wurtzite gallium(III) nitride, Fe-for-Ga substitution neighboring a B-for-Ga substitution, charge -1, spin 2, about C1 symmetry, nucleus: Ga with 4 N at 1.91 to 1.97 Å, 3.19 Å from the atom with the most spin
functional: PBEsol on HSE06 geometries
remark: the isotropic part lacks core polarization
⁶⁹Ga isotropic hyperfine coupling: 13.6 MHz
Ga-69 dipolar hyperfine constant A_dip (A∥ = A_iso + 2A_dip): 0.68 MHz